Calculations on CH3NCH2(ads) on Pt(111) with optB88-vdW//rev-vdW-DF2 (remark: the same calculation in rev-vdW-DF2 missed its lab check) yield an adsorption energy E_ads (negative = bound) of -1.55 eV and a formation energy taking CH4(g), NH3(g) and H2(g) as reference states of 1.49 eV.
Calculations on diffusion of H toward the bulk at the stepped Rh(211) surface (H coverage 1.4 × 10¹⁴ cm⁻², on-surface → subsurface (to 2.15 Å depth), lowest-energy site for each, w/o tunneling) with r2SCAN+rVV10 + harmonic transition-state theory on rescaled rev-vdW-DF2 geometries and vibrations (remark: the same calculation in rev-vdW-DF2 missed its lab check; the slab may have a lower magnetic state) yield a decadic logarithm of the 200 °C rate coefficient in s⁻¹ of 2.6, a decadic logarithm of the 300 °C rate coefficient in s⁻¹ of 4.4 and a decadic logarithm of the 400 °C rate coefficient in s⁻¹ of 5.7.
Calculations on a Cl atom (bonded to Ga of the surface) of reacted SiH2Cl2 (split into ClH2Si (on As) and Cl (on Ga)) on pristine In0.5Ga0.5As(110) (adsorbate coverage of 0.69 per nm²) with HSE06 ΔSCF on r2SCAN+rVV10 geometries (remark: its lab check passed, but had no case like this; the alloy is an ordered stand-in; other products may be lower) yield a BE(Cl 2p3/2) relative to E_vac of the surface prior to adsorption (single-line experimental calibration) of 202.74 eV.
Calculations on the La-O pair (La_{Al}–O_{i}) in corundum (aluminium oxide) (charge 0, atom: O with 3 Al at 1.83 to 1.96 Å and 1 La at 2.51 Å, 2.5 Å from the defect) with PBEsol ΔSCF on r2SCAN geometries (remark: such values missed their lab check) yield an O 1s XPS chemical shift relative to the defect-free host of -0.73 eV.
Calculations on the 13 O atoms (those within 4 Å of the defect) at an O vacancy holding one H (charge +1; as H on metal; the missing O was bonded to 2 Ga and 1 Zn; nearest metals Ga at 1.7 Å, Zn at 3.0 Å, Ga at 3.0 Å, Ga at 3.2 Å and Ga at 3.5 Å) in gallium zinc oxide (amorphous, 2 Ga per 1 Zn) with r2SCAN (remark: not checked against measurements; a learned potential made the glass; includes a lasting rearrangement of the glass; without the cell's charged background, about 0.2 eV higher per unit of positive charge) yield a mean initial-state O 1s core-level shift (CLS) in binding energy vs. the same atoms without the defect of 0.20 eV.
Calculations on Si-site In (In_{Si}) in niobium disilicide (P6222) (rich limits from the elemental reference phases or the onset of spontaneous vacancy formation, neglecting secondary compound phases) with PBEsol on r2SCAN geometries (remark: not checked against measurements) yield a heat of solution of bulk indium at the Nb-rich limit of 0.93 eV and a heat of solution of bulk indium at the Si-rich limit of 1.92 eV.
With PW6B95-D3(BJ)//ωB97X-D3(BJ), we obtain for the gas-phase protolysis SiBr4 + CH3C(O)OH → SiBr3OC(CH3)(O) + HBr (remark: the same calculation in ωB97M-V missed its lab check on activation energies; part of the path wasn't followed, so the barrier may be higher) an enthalpy of the singlet transition state relative to the separated reactants at 298 K of 55.2 kJ/mol.
With r2SCAN, we obtain for cleavage on the (10-10) plane of Ti2AlC (P63/mmc) (MAX-phase structure, a corrugated cut whose sides interlock by 0.88 Å, with Al outermost on both sides) a P-wave modulus perpendicular to the plane of 324 GPa.
With r2SCAN+rVV10, we obtain for α-quartz SiO2(10-10) with 7.6 vicinal silanols per nm², after replacing 2.3 OH per nm² by Cl (1.31 nm² supercell) a ΔE_vac vs. the unmodified surface (referenced to the potential deep in the slab) of -0.18 eV.
Calculations on Al-site-doped AlN (P63mc, [C]/([C]+[Al]) = 6.25%, N_C = 3.0×10²¹ cm⁻³) (neutral-dopant supercell, cell held at the pristine r2SCAN lattice, mirror-only site symmetry, spin-orbit coupling omitted) with HSE06 on r2SCAN geometries (remark: not checked against measurements) yield a fraction of the conduction band edge state on carbon of 5.2 % and a conduction-band-edge spin splitting ΔE_c (minority − majority) of 0.084 eV.
With HISS, we obtain for a •N≡Si2Ga dangling bond with an added H, near the interface of Si3N4 on polar-face Al0.25Ga0.75N (1.4 Å on the a-Si3N4 side of interface 1, Al0.25Ga0.75N(0001) metal face) (remark: one site in one model; the carrier is trapped on other atoms nearby; a lower structure may be missing; not checked against measurements) a binding energy of H relative to a free H atom (positive if bound), charge state 0 before and after binding of 4.22 eV.
With HSE06-D3(BJ)//r2SCAN+rVV10, we obtain for the etch step (*Ge)SiH(OH)2 → *GeH + Si(OH)2(g) (Si(OH)2 leaving) on H-Ge(111) surface with each top Ge atom singly terminated (cell area 1.25 nm²) (remark: not checked against measurements) a ΔE_r with products still adsorbed of 1.67 eV.
With HSE06 on r2SCAN+rVV10 geometries, we obtain for Al2SSe2 monolayer, α-In2Se3 structure, selenium-aluminum-sulfur-aluminum-selenium from the bottom (geometry optimized from a polar guess, CN 4 metal at the bottom and CN 6 metal at the top) (remark: not checked against measurements) a valence-band maximum (VBM) at Γ vs. vacuum above the slab of -7.128 eV and an E_CBM at M w.r.t. the vacuum above the top surface of -4.698 eV.
Calculations on interstitial O near the interface of amorphous SiO2 on amorphous InGaZnO4 (model 2) (in amorphous SiO2, 1.1 Å away from interface 2, relaxed coordination 1 × In + 1 × O in charge state +1 and 3 × In in charge state -2) with HSE06 (remark: one site in one model; its depth differs with its charge; this method missed its lab check) yield a 17O isotropic hyperfine interaction at the main spin-bearing atom, charge state +1 of -45.2 MHz.
Calculations on Ti:HfO2 in the antipolar Pbca phase, 6.25 cation% Ti (polar-phase (001) in-plane lattice, ε_∥ = 0%, this phase in its lowest-energy epitaxial orientation, single quasirandom Hf30Ti2O64 supercell) with r2SCAN+rVV10 yield an average AIM (Bader) charge of Ti of 2.36 e, an average AIM (Bader) charge of Hf of 2.73 e and an average AIM (Bader) charge of O of -1.35 e.
Calculations on anatase-phase TiO2 (space group I41/amd) with 1.56% of the Ti atoms replaced by Ta (4.6×10²⁰ cm⁻³) (neutral dopants in a periodic supercell, undoped r2SCAN lattice parameters, without SOC) with r2SCAN (remark: not checked against measurements) yield an E_F relative to the CB edge (undoped host, rigid bands, equal number of added electrons) of 0.213 eV and a g(E_F) of the undoped host in the rigid-band model at equal electron concentration of 3.6e+21 per eV per cm³.
Calculations on chd adsorbed on Ir(111) precovered with 6.8 Cl per nm² (1.03 nm² cell, chd: 1,3-cyclohexadiene) with r2SCAN+rVV10//rev-vdW-DF2 (remark: the same calculation in rev-vdW-DF2 missed its lab check on clean surfaces) yield an adsorption energy E_ads (negative = bound) of -1.63 eV and a weakening of adsorption relative to the clean surface (positive if weaker) of 1.33 eV.
Calculations on Ga-site Be (Be_{Ga}) in monoclinic gallia (Ga site in a shell of 4 O, mean radius 1.84 Å, charge states +1 and 0 with net moments of 2 μB and 1 μB respectively) with r2SCAN (remark: the same atoms are lower as another defect; one charge would lose its carrier to a band) yield a generalised configuration coordinate offset ΔQ between the +1 and 0 charge states of 1.86 amu^½ Å and a peak atomic displacement for the +1/0 charge-state pair of 0.18 angstrom.
Calculations on a Ga atom (bonded to 4 O; 3.83 Å from the defect) at an O vacancy (charge 0; the missing O was bonded to 1 In and 2 Zn; nearest metals Zn at 1.8 Å, In at 1.8 Å, Zn at 1.8 Å, In at 3.4 Å and In at 3.4 Å) in amorphous mixed oxide of indium, gallium and zinc in the atomic proportions 1:3:2 with HSE06 on r2SCAN geometries (remark: such values missed their lab check; a learned potential made the glass) yield a ⁷¹Ga QCC (C_Q) of 10.3 MHz.
Calculations on rutile-phase TiO2 containing 4 Zn and 8 Sb in place of Ti atoms per 12 formula units (stress-free P42/mnm cell, most stable atomic arrangement found) with DD-PBE0 on r2SCAN+rVV10 geometries (remark: not checked against measurements) yield a calculated electronic band gap of 3.1 eV.
Calculations on a regular Al atom (as a self-trapping site) near the interface of amorphous Al2O3 on amorphous InGaZn4O7 (2.2 Å deep in the a-Al2O3 layer measured from interface 2, bonded to 4 O) with HISS (remark: one site in one model; shallow levels aren't counted) yield a stable charge state across the a-InGaZn4O7 band gap of 0.00 e.
With ωB97M-V//r2SCAN+rVV10, we obtain for SiMe3Cl adsorbed on AlN(0001), with three F for every four top Al atoms (coverage 1.00 × 10¹⁴ cm⁻², molecular state) (remark: not checked against measurements; the slab has an unscreened polarization field; at best metastable, as a reacted form is lower in r2SCAN+rVV10; a bond of the surface opens) an adsorption energy (negative if bound) of -1.68 eV.
With r2SCAN+rVV10, we obtain for a parallel bilayer of CdBr2 sliding from AbC AbC to AbC BcA stacking (sites lettered from the bottom, anions in capitals) (remark: not checked against measurements) an interlayer binding energy (in AbC BcA stacking) of 11.75 meV/Å², a sliding barrier relative to AbC BcA stacking of 13.75 meV per unit cell, a sliding barrier per area (out of AbC BcA stacking) of 1.010 meV/Å², a sliding barrier out of AbC AbC stacking of 13.37 meV per unit cell and a peak interlayer shear stress (out of AbC BcA stacking) of 223 MPa.
Calculations on interstitial H near the interface of Al2O3 on Al0.25Ga0.75N(0001) (4.8 Å into the amorphous Al2O3 from interface 1, the Ga face, (0001), of Al0.25Ga0.75N against Al2O3, bonded to 1 O at charge +1, bonded to 1 Al at charge -1) with r2SCAN (remark: one site in one model; the H stays a proton, with its electrons on the stack's own atoms; the same calculation in HSE06 missed its lab check) yield an effective correlation energy U_eff at charge state 0 of -2.79 eV.
With HSE06, we obtain for Si on C's site near the interface of nitrided SiO2 on the polar faces of 4H-SiC (0.4 Å into the 4H-SiC from interface 2, the C face, (000-1), of 4H-SiC against nitrided SiO2, at a site bonded to 1 O + 3 Si) (remark: one site in one model; shallow levels aren't counted) a trap charge state in equilibrium with E_F at E_v of 4H-SiC of 1 e and a most stable charge state when E_F lies at the CBM of 4H-SiC of 0.00 e.
Calculations on Y-site Bi (Bi_{Y}) in YAl3N4 (Cm) (ordered alloy) with DD-RSH-CAM (remark: spin-orbit coupling matters here, and is left out) yield a trap level E_t − E_v (2+/+) of 2.25 eV, a trap depth E_c − E_t (2+/+) of 2.01 eV, a trap level E_t − E_v (+/0) of 2.89 eV, a trap depth E_c − E_t (+/0) of 1.37 eV, a trap level E_t − E_v (0/−) of 4.07 eV and a trap depth E_c − E_t (0/−) of 0.19 eV.
With PBEsol on HSE06 geometries, we obtain for Si on Hf's site next to Si on Hf's site in HfO2 (Pca21) (charge -1, spin 1/2, about C1 symmetry, nucleus: Hf with 7 O at 2.05 to 2.68 Å, 3.24 Å from the atom with the most spin) (remark: this charge is never the stable one; the electron may be partly the host's own) an atomic spin population (Voronoi partitioning) of 0.007 electrons.
Calculations on a Mo atom (in F5Mo; bonded to 5 F, and to O of the surface) of reacted MoF6 (split into F5MoO (with O from the slab, on In) and F (on In)) on hydroxylated cubic bixbyite In2O3(111) (3.4 bridging OH/nm²) (adsorbate coverage of 0.56 per nm²) with r2SCAN ΔSCF on r2SCAN+rVV10 geometries (remark: not checked against measurements; other products may be lower; less sure, as electrons probably drifted into a level that the hole pulls down; less sure for a transition metal in a compound) yield a XPS chemical shift of Mo 3d5/2 vs. Mo bonded to 6 F in MoF6(g) of -5.81 eV and a final-state contribution to the Mo 3d5/2 core-level shift relative to Mo bonded to 6 F in gas-phase MoF6 of -2.93 eV.
Calculations on gaseous TiCl(OH) (name: chloro(hydroxo)titanium) with G0W0@ωB97X-D3(BJ)//ωB97X-D3(BJ) (remark: not checked against measurements) yield an electron binding energy of occupied level 7, numbered downward from the highest with degenerate levels taken together of 23.7 eV and an electron binding energy of occupied level 8, numbered downward from the highest with degenerate levels taken together of 30.3 eV.
With transition-state theory with Eckart tunneling on ωB97M-V//ωB97X-D3(BJ), we obtain for the protolytic elimination of H2 from GeH(OH)3 + H2O to form Ge(OH)4 in the gas phase (remark: this method missed its lab check on rates) a common logarithm of the limiting high-pressure reaction probability per collision at 100 °C of -25.9, a common logarithm of the limiting high-pressure reaction probability per collision at 200 °C of -21.7, a common logarithm of the limiting high-pressure reaction probability per collision at 300 °C of -18.9 and a common logarithm of the limiting high-pressure reaction probability per collision at 400 °C of -16.8.
Calculations on hydrogen interstitial (H_i) in amorphous In-La oxide with In:La = 5:1 (site mean) with HSE06 + transition-state theory with r2SCAN prefactors (remark: a learned potential made the glass; not checked against measurements) yield a log10 of the jump rate in Hz at 100 °C, lowest-barrier H hop between metal neighbours, charge state -1 of 5.2, a log10 of the jump rate in Hz at 250 °C, lowest-barrier H hop between metal neighbours, charge state -1 of 7.4 and a log10 of the jump rate in Hz at 400 °C, lowest-barrier H hop between metal neighbours, charge state -1 of 8.6.
Calculations on a surface W atom (bonded to 10 W, and to Al of the adsorbate; level with the adsorbate-free surface's top heavy atom) beside intact adsorbed AlMe2(OiPr) on bare W(110) (coverage 0.88 per nm²) with RPBE ΔSCF on r2SCAN+rVV10 geometries (remark: its lab check passed, but had no case like this; at best metastable, as a reacted form is lower) yield a binding energy of the W 4f7/2 photoemission line (zero at the Fermi level, calibrated using one measured line) of 31.03 eV and a binding energy offset of the tungsten 4f7/2 photoemission peak from the substrate's own peak of -0.36 eV.